IrO(NO3)2 (P4_1, #76); r²SCAN+rVV10; density: 4.15 g/cm³; decomposition energy ΔEd (compound minus competing phases): 71 meV per atom; cohesive energy: 4.08 eV per atom
BiNbO4 (Cc, #9); DFT-r2SCAN; density: 5.56 g/cm³ [observed: BiNbO4 (phase not stated): density 7.297 g/cm³ (from XRD lattice parameters)]